Computed values

- CoPd3 in Pm-3m, #221, (111) surface plane, film 8.9 angstroms in thickness: AM05 (remark: doubtful: it includes the strain energy of another functional's geometry) surface energy 1.79 J/m2